Simulation summary

Formula  Space group  Case  Functional  Result
Ta4C3Sb2  P-3m1  spin-paired calculation  r²SCAN+rVV10  V/N 15.6 A^3/atom
AgN2Cl2  Pnma  -  DFT-PBEsol  highest magnetic moment on any atom 0.31 Bohr magnetons; μ_0M 0.00 T; energy of the lowest non-ferromagnetic order relative to the ferromagnetic state -9 meV per magnetic atom
LiCuGe  Cmcm  -  DFT-r2SCAN  density 5.60 g/cm3; total density of states (TDOS) at E_F 0.241 per eV per atom
HgMnBr4  R-3m  -  r²SCAN with spin-orbit coupling in second variation  orbital moment m_L of the most magnetic atom calculated with r²SCAN 0.006 Bohr magnetons